Simulation summary

Within r²SCAN, an O atom (bonded to 1 Ga and 2 Zn; 3.34 Å from the defect) at an O vacancy (charge +2; the missing O was bonded to 1 Ga and 2 Zn; nearest metals Zn at 2.3 Å, Zn at 3.0 Å, Ga at 3.4 Å, Zn at 3.5 Å and Ga at 3.6 Å) in amorphous InGaZnO₄ (a-InGaZnO₄) (remark: not checked against measurements; a learned potential made the glass; includes a lasting rearrangement of the glass; without the cell's charged background, about 0.2 eV higher per unit of positive charge; with the core hole its sign may differ) is found to have an O 1s BE shift (initial state only) vs. mean O BE of the defect-free film of -0.26 eV and an initial-state oxygen 1s core-electron binding energy minus that of the same atom without the defect of -0.28 eV.